First-principles data

[DFT (PBEsol)] amorphous solid Ta₆₀Al₁₅C₂₅, prepared by the melt-quenching technique (remark: a learned potential made the glass): electronic DOS N(ε_F) per atom = 0.50 states/(eV atom)
[r2SCAN meta-GGA] amorphous InGaZnO_x (In/Ga/Zn molar ratio 5/1/3), In atom (neighbours O at 2.14, 2.14, 2.14, 2.26, 2.33 and 2.45 Å; nearest metal Zn at 3.06 Å; 2.08 Å from the defect) at an O vacancy (charge +2; the missing O was bonded to 2 In and 2 Zn; nearest metals In at 2.1 Å, Zn at 2.4 Å, In at 2.5 Å, Zn at 2.7 Å and Zn at 2.9 Å) (remark: such values missed their lab check, which had only other elements; a learned potential made the glass; includes a lasting rearrangement of the glass): ¹¹⁵In C_Q = -223 MHz, quadrupolar asymmetry = 0.61
[ωB97M-V/SMD//B3LYP-D4] the second intermediate in the aqueous cleavage of the Sc-O bond of ScCl2(H2O)-OSc(OH)2(H2O) (a cluster model of Sc2O3) by H3PO4, 3 further explicit waters, etchant at 1 mol/L, a path on which the metal first binds the new group; at this point: with the bond whole and a new group other than water on the metal: Wiberg bond order between the central Sc and the leaving O = 0.21, IAO partial charge of the central Sc = 1.14 e, net atomic charge of the leaving O from IAO population analysis = -0.70 e
[r2SCAN+rVV10] Si0.5Ge0.5(100), with OH on each dimer's Si and H on its Ge, on alternate sides of the row, loss peak (mostly the O-H stretch of OH bonded to Si) in the infrared difference spectrum (after less before, reacting groups only, field normal to the surface, 20 cm-1 line width) of the step O-H* + SiMe3(NMe2) → O-SiMe3* + HNMe2, 1.2 nm² cell (remark: one random arrangement of the alloy; the product may have lower forms): harmonic frequency = 3801 cm-1
[PBEsol ΔSCF on r2SCAN+rVV10 geometries] Ru(0001)-(2×2) with 0.25 ML of O in hcp sites, Cl atom (in Cl4W; bonded to W, and to 2 Ru of the surface; Cl-W 2.57 Å, Cl-surface Ru 2.51 to 2.62 Å) of reacted WCl6 (split into Cl4W (on O and Ru) and 2 × Cl (on Ru)), adsorption density 0.99 nm⁻² (remark: not checked against measurements; other products may be lower): BE(Cl 2p3/2) + Φ(adsorbate-free surface) − BE(Cl 2p3/2, Cl bonded to W in WCl₆ gas) = -1.33 eV
[HSE06 hybrid DFT] monoclinic HfO₂ [P2₁/c], Nb-Zr pair (Nb_Hf–Zr_Hf), charge -1, spin 1, about C1 symmetry, nucleus: O with 1 Zr at 1.99 Å, 1 Hf at 2.07 Å and 1 Nb at 2.12 Å, 2.12 Å from the atom with the most spin: isotropic ¹⁷O hyperfine constant A_iso = 3.38 MHz, uniaxial hyperfine constant b of the oxygen-17 nucleus (A∥ = a + 2b) = -1.38 MHz, C_Q(¹⁷O) = -1.35 MHz, η_EFG = 0.46, site spin magnetisation (Voronoi-cell integration) = 0.072 electrons, l = 0 projected spin population in the atom's PAW sphere = -0.001 electrons
[r2SCAN meta-GGA] wurtzite GaN [P6₃mc], B-N pair (B_Ga–Nᵢ), charge 0, Cs symmetry, local vibrational mode: the 2nd highest of 10, shared by the defect's N and B: Δω_harm (¹⁴N → ¹⁵N at the defect N) = -5.3 cm-1, isotopic shift Δν in the harmonic approximation (¹⁰B relative to ¹¹B at the B atom of the defect) = 27.5 cm-1, harmonic isotopic shift on substituting ¹⁵N for ¹⁴N at a site 1.36 Å from the defect's N = -5.4 cm-1
[r2SCAN with a full core hole] amorphous Ga-Zn mixed oxide with a molar Ga-to-Zn ratio of 1:1, O atom (neighbours Ga at 1.79 Å (which has 4 O), Ga at 1.80 Å (4 O)), quenched structure 8 without defects, reorganized into a lower-energy form, spectrum broadened by 1 eV, energy scale aligned using the measured ZnO peak (remark: such values missed their lab check; a learned potential made the glass): O K-edge absorption onset at a cross section of 0.25 Mb = 531.71 eV, E_centroid (O K-edge XAS, 528–548 eV) = 538.53 eV, photon energy of the 1st of 5 absorption maxima at the oxygen K edge = 532.9 eV, photon energy of O K-edge absorption peak 2 of 5 = 536.6 eV, energy of the 3rd of 5 peaks in the O K-edge XAS spectrum = 539.1 eV, O K-edge XAS peak position (4th of 5 peaks) = 545.0 eV
[HSE06 hybrid DFT] hexagonal La₂O₃, Co at the La position (Co_La), charge +3, spin 5/2, about Cs symmetry, nucleus: La with 6 O at 2.33 to 2.63 Å, 3.56 Å from the atom with the most spin (remark: hardly checked against measurements for such a metal; a lower, rearranged state exists; the isotropic part lacks core polarization): smallest-magnitude principal value of the HFC tensor A(¹³⁹La) = 1.11 MHz, principal ¹³⁹La hyperfine coupling of second-largest magnitude = 1.20 MHz, lanthanum-139 principal hyperfine constant A_zz (largest in magnitude) = 5.33 MHz
[HISS] cubic Y2O3 [Ia-3], Zn on Y's site, on the Y site with 6 O neighbours at a mean 2.28 Å, net spin 2 μB at charge +1 and 1 μB at charge 0 (remark: the same atoms are lower as another defect; the host also self-traps holes; such values missed their lab check): vertical emission energy for recombination of a valence band hole with the defect in charge state 0 = 0.12 eV, vertical optical ionization energy, hole to the valence band, initial charge state +1 = 2.78 eV
[r2SCAN molecular dynamics] cubic GaP [F4̄3m], recoil event initiated on the gallium sublattice, 13.1 eV transferred to an atom coordinated to 4 P, single event, 144 atoms per cell, 0 K, initial momentum along [0.27 -0.77 1], 48° off the direction to a bonded atom, Ga lying 3.8 Å downrange at a lateral offset of 0.9 Å: time of maximum potential energy = 148.0 fs, recoil atom displacement at peak potential energy = 3.68 Å, minimum Ga–Ga distance reached in the cell = 2.13 Å, closest approach between any gallium atom and any phosphorus atom in the cell = 1.98 Å, minimum P–P distance reached in the cell = 3.04 Å
[r2SCAN + Landauer transport] O at the (221)[11̄0] Σ9 STGB of fcc Ir, occupying Ir lattice sites, 4.51 solutes per nm² (remark: this method missed its lab check on pure metals' clean boundaries; may not be converged): RA_doped − RA_clean = 0.328 fΩ m², resistance–area product (RA) = 0.963 fΩ m², average probability of electron reflection = 65.3 %, Landauer conductance per unit cross-sectional area = 0.6785 ×10¹⁵ S/m²
[r2SCAN with semicore states] amorphous In-Zn mixed oxide with a molar In-to-Zn ratio of 2:1, O atom (bonded to 2 In and 1 Zn at 1.94 to 2.31 Å), defect-free, melt-quenched sample 3 (remark: such values missed their lab check; a learned potential made the glass): oxygen-17 quadrupolar coupling C_Q = 4.89 MHz
[LAK with a full core hole on r2SCAN geometries] amorphous In-Ga mixed oxide with a molar In-to-Ga ratio of 2:1, mean spectrum of 8 random O atoms, no defects, quench #5, broadening = 1 eV, energy calibrated to expt. ZnO peak (remark: such values missed their lab check; a learned potential made the glass): O K-edge absorption onset at a cross section of 0.25 Mb = 531.96 eV, E_centroid (O K-edge XAS, 528–548 eV) = 538.52 eV, photon energy of the 1st of 2 absorption maxima at the oxygen K edge = 534.0 eV, photon energy of O K-edge absorption peak 2 of 2 = 538.5 eV
[r2SCAN+rVV10] amorphous SiO₂ surface model (OH coverage = 4.1 nm⁻²), band of the bend of OH bonded to Hf and Si (one mode per cell) at the reacting site before the step O-H* + O-HfI3* → (O)2HfI2* + HI (earlier: HfI4 binds at O-H and loses I as HI), 1.5 nm² surface cell (remark: such values missed their lab check in r2SCAN+rVV10; one small patch, and a learned potential made the glass): harmonic frequency = 1226 cm-1
[r2SCAN on HSE06 geometries] monoclinic ZrO₂, Al-F pair (Al_Zr–F_O), charge +1, spin 1/2, on the O site with 3 Zr at a mean 2.09 Å, about C1 symmetry, nucleus: Zr with 7 O at 2.03 to 2.32 Å, 2.13 Å from the atom with the most spin (remark: a lower, rearranged state exists; the isotropic part lacks core polarization; in a test radical the isotropic part was over 25% off the all-electron value): b(⁹¹Zr) (axial hf coupling, A∥ = a + 2b) = 0.62 MHz
[HSE06 hybrid DFT] c-BN, Si-vacancy pair (Si_B–V_B), charge 0, spin 1, about Cs symmetry, nucleus: B with 4 N at 1.51 to 1.58 Å, 4.1 Å from the atom with the most spin, mean of 2 alike (remark: the sign means little, as η is near 1): C_Q(¹¹B) = 0.65 MHz, η_EFG = 0.93
[G0W0@ωB97X-D3(BJ)//ωB97X-D3(BJ)] gaseous CH2FCF3, name: 1,1,1,2-tetrafluoroethane: binding energy of occupied level 7, counted from the highest, with levels of like energy grouped = 18.3 eV, binding energy of occupied level 8, counted from the highest, with levels of like energy grouped = 18.3 eV
[DFT (PBEsol)] diffusion of the pair of substitutional Sb and a vacancy on Si sites along the (114)[1-10] symmetric tilt grain boundary in C11b WSi2 (remark: not checked against measurements): diffusion barrier along [11̄0] = 3.01 eV, diffusion barrier along [221̄] = 3.73 eV, lowest-direction migration energy relative to bulk = 1.95 eV, migration barrier in the easiest direction minus the bulk's, plus the segregation energy = -0.98 eV
[PBE0-D3(BJ)/SMD//B3LYP-D4] aqueous reaction of H₂O₂ with GeH₂(GeH₃)-GeH₃ (a model cluster for germanium) that oxidizes the Ge–Ge bond, microsolvated by 2 additional waters, 1 mol/L etchant, concerted oxidation (remark: this method missed its lab check; the change with temperature is unreliable; another saddle is lower in this method; ωB97M-V's barriers for Ge and SiGe are far above those from measured etch rates): log10 of the Eyring rate constant per bond (s⁻¹) at 80 °C and 1 M etchant = -12.1
[HISS] anatase (TiO₂), Fe at the Ti position (Fe_Ti), net magnetization 4 μB (q = 0), 5 μB (q = -1) (remark: such barriers missed their lab check, and real ones can be far lower): classical barrier to electron trapping by the defect in charge state 0, from configuration-coordinate curves = 0.67 eV, ΔE_b for e⁻ capture (Marcus), initial charge state 0 = 0.79 eV
[r2SCAN+rVV10] pristine Ge(100) in the p(2×2) asymmetric-dimer structure, band of the antisymmetric N-C stretch of CH3 bonded to N (mixed with the rock of CH3 bonded to N; the lower in wavenumber of 2 such; one mode per cell) at the reacting site after the step Hf(NMe2)4 → Hf(NMe2)3* + NMe2*, 1.3 nm² surface cell (remark: the product may have lower forms): average bond length for the stretching mode = 1.474 Å, Cartesian force constant of the bonded pair projected onto the bond axis = 17.7 eV/Å², relative weight of the specified vibration in the band = 55 %
[HSE06 ΔSCF on r2SCAN geometries] amorphous In-Zn mixed oxide with a molar In-to-Zn ratio of 5:1, O atom (neighbours In at 2.10 Å (which has 5 O), In at 2.13 Å (6 O), Zn at 2.14 Å (5 O), In at 2.18 Å (5 O)), defect-free, melt-quenched sample 7 (remark: not checked against measurements; a learned potential made the glass): O 1s binding energy relative to the average for oxygen in the defect-free film = -0.45 eV
[HSE06 on r2SCAN geometries] amorphous Ga-Zn mixed oxide with a molar Ga-to-Zn ratio of 5:1, Ga atom (bonded to 4 O; 3.23 Å from the defect) at an O vacancy holding one H (charge -1; as H on metal; the missing O was bonded to 2 Ga and 1 Zn; nearest metals Ga at 1.4 Å, Ga at 1.8 Å, Zn at 2.8 Å, Ga at 3.2 Å and Ga at 3.3 Å) (remark: such values missed their lab check; a learned potential made the glass; metals trap two of the electrons): nuclear quadrupole coupling constant C_Q of ⁷¹Ga = 8.2 MHz